{"compound": "SiGe7", "space_group": "Pmm2", "method": "GFN1-xTB (tight binding)", "volume [Å³ per atom]": 24.0}
{"compound": "MgHgCl4", "space_group": "P-4m2, No. 115", "system": "at a pressure of 1 GPa", "method": "B3LYP", "calculated band gap [eV]": 3.69}